First-principles data

Formula  Case  Functional  Remark  Result
bare (110) face of tungsten  reaction Hf(NMe2)4 → C8H23HfN4* + H* (by C-H scission; Hf(NMe2)4 = tetrakis(dimethylamido)hafnium) at a full inhibitor layer of aniline (bound by aniline → C6H6N* + ½ H2; 2.0 per nm²), in-plane cell area 1.48 nm², pressure of the gas 10 Pa  transition-state theory on optB88-vdW//r²SCAN+rVV10  not checked against measurements; assumes that the H is carried off; its electronic state is in doubt; with estimated vibrations  log10 of the net rate per site in s⁻¹, ignoring competing reactions (150 °C) 0.0; log10 of the net rate per site in s⁻¹, ignoring competing reactions (250 °C) -1.3; log10 of the net rate per site in s⁻¹, ignoring competing reactions (350 °C) -2.2
Ru(0001), with a full layer of H in fcc hollows  reacted NEt3 (turned into C6H16N (with H from the slab, with no bond to the surface)), coverage 0.99 per nm²  r²SCAN on r²SCAN+rVV10 geometries  other products may be lower  work function with the adsorbate 2.47 eV
SiC* on Al-terminated Al3Ta(110)  -  r²SCAN+rVV10//rev-vdW-DF2  the same calculation in rev-vdW-DF2 missed its lab check  formation energy (against CH4(g), SiH4(g) and H2(g)) 2.01 eV
the reaction AlF3* → AlF2* + F* on Mo(110)  -  harmonic transition-state theory on RPBE//rev-vdW-DF2  -  log10 of the forward rate constant in s⁻¹ (200 °C) 7.1; log10 of the forward rate constant in s⁻¹ (300 °C) 8.2; log10 of the forward rate constant in s⁻¹ (400 °C) 8.9; log10 of the backward rate constant in s⁻¹ (300 °C, per site at unit coverages) 11.7; log10 of the reaction probability per collision from the gas (300 °C) 0.0
O_i defect in amorphous In-Zn oxide, cation ratio In:Zn = 5:1  charge -2, as an oxide ion, with O bonded to In at 2.12 Å, In at 2.13 Å, In at 2.20 Å, Zn at 2.41 Å, In at 2.55 Å  r²SCAN  a learned potential made the glass  highest harmonic wavenumber of the defect's atoms, with the host held 523 cm-1; Bader charge of that O -1.29 e
B replacing Si at the coincidence interface between Si-terminated CoSi2(111) and Si-terminated 3C-SiC(111)  area per solute 1.10 nm², supercell with 9:13 surface cells, rotation angle 13.9°, in-plane strains in SiC of 1.5% and 1.5%  RPBE  the same calculation in r2SCAN missed its lab check; an idealized interface, with no sites tried inside the SiC  Rice-Wang change in the work of separation per solute atom (negative if embrittling) (solute on the CoSi2 fracture surface) 0.25 eV
low-density amorphous InGaZnO4 (5.24 g/cm³)  O atom (bonded to 1 In, 1 Ga and 1 Zn at 1.84 to 2.11 Å), melt-quench model no. 4, without defects  HSE06 on r²SCAN geometries  such values missed their lab check; a learned potential made the glass  quadrupole coupling C_Q of ¹⁷O 6.08 MHz
aqueous Ge–H oxidation of Ge, modeled by the cluster GeH(GeH3)F-H, with HO2⁻ as the oxidizing agent  stepwise oxidation mechanism, 3 additional explicit waters, etchant concentration 1 mol/L  LC-ωPBE-D3(BJ)/SMD//B3LYP-D4  this method missed its lab check; the change with temperature is unreliable; ωB97M-V's barriers for Ge and SiGe are far above those from measured etch rates  log10 of the Eyring rate per bond in s⁻¹ (80 °C, 1 mol/L of etchant) -8.7
INT2 for Si–Ge cleavage by HF in the SiGe cluster model SiH2(OH)-Ge(GeH3)3 in aqueous solution  3 further explicit waters, etchant at 1 mol/L, associative path; at this point: with the bond broken and a new group on the center  ωB97M-V/SMD//B3LYP-D4  -  intrinsic atomic orbital charge on the central Si 1.44 e; intrinsic atomic orbital charge on the leaving Ge -0.45 e; Si-F Wiberg bond order (new bond) 0.61
the gas-phase dissociation IrH(CO) → Ir(CO) + H  -  PBE0-D3(BJ)//ωB97X-D3(BJ)  not checked against measurements; includes a large, rough spin-orbit shift  bond dissociation energy at 0 K 2.69 eV
adlayer of IrCp on Al/Ir-terminated IrAl(110)  slab cell with a surface area of 1.02 nm²  RPBE//rev-vdW-DF2  not checked against measurements  mean formation energy per adsorbate (1.0 per nm², against Ir(s), CH4(g) and H2(g)) 6.50 eV; mean formation energy per adsorbate (2.0 per nm², against Ir(s), CH4(g) and H2(g)) 6.75 eV; mean formation energy per adsorbate (2.9 per nm², against Ir(s), CH4(g) and H2(g)) 6.91 eV; mean formation energy per adsorbate (3.9 per nm², against Ir(s), CH4(g) and H2(g)) 7.12 eV
MoO(OH)3(H2O) + HF = MoOF(OH)2(H2O)2 (aqueous)  -  LC-ωPBE-D3(BJ)/SMD//B3LYP-D4 with no outer waters  not checked against measurements, and ωB97M-V/SMD's mean absolute error on binding constants is 8.1 log units  log10 of the equilibrium constant at 25 °C 6.0
amorphous oxide of In and Zn in the atomic ratio 1:2  O atom (bonded to 1 In and 3 Zn; 3.88 Å from the defect) at an O vacancy (charge +2; the missing O was bonded to 3 In and 2 Zn; nearest metals Zn at 2.2 Å, In at 2.4 Å, In at 2.4 Å, Zn at 2.4 Å and In at 2.6 Å)  r²SCAN  not checked against measurements; a learned potential made the glass; without the cell's charged background, about 0.2 eV higher per unit of positive charge; with the core hole its sign may differ  initial-state O 1s binding-energy shift (relative to its element's mean in the defect-free film) 0.57 eV; initial-state O 1s binding-energy shift (relative to the same atom without the defect) 0.11 eV
gaseous bis(acetylacetonato)tin (Sn(acac)2)  Sn atom (bonded to 4 O), isolated gas-phase molecule  r²SCAN on r²SCAN+rVV10 geometries  -  Bader charge of Sn (ground state) 1.44 e; Bader charge of Sn (with the core hole, counting its charge) 1.97 e
the reaction SiF2I2* → SiF2I* + I* on Ni/Si-terminated NiSi(111)  -  harmonic transition-state theory on rev-vdW-DF2  this method missed its lab check on barriers  log10 of the forward rate constant in s⁻¹ (200 °C) 11.1; log10 of the forward rate constant in s⁻¹ (300 °C) 11.5; log10 of the forward rate constant in s⁻¹ (400 °C) 11.7; log10 of the backward rate constant in s⁻¹ (300 °C, per site at unit coverages) -3.5; log10 of the reaction probability per collision from the gas (300 °C) -1.0
amorphous Si3N4 with 4.3 NH2 and 4.3 NH per 100 Å² of surface  MoO2Cl2 adsorbed on a full inhibitor layer of CF3COOH (bound by CF3COOH + NH2* → C2O2F3* + NH3; 3.4 per nm²), less one molecule per cell,, in-plane cell area 1.16 nm²  transition-state theory on rev-vdW-DF2//r²SCAN+rVV10  not checked against measurements; one patch of a glass that a learned potential made; the slab has a lower form; with estimated vibrations  Arrhenius activation energy of molecular desorption (400 °C) 0.77 eV; log10 of the rate constant of molecular desorption in s⁻¹ (250 °C) 10.5; log10 of the rate constant of molecular desorption in s⁻¹ (400 °C) 12.1; log10 of the rate constant of molecular desorption in s⁻¹ (550 °C) 13.2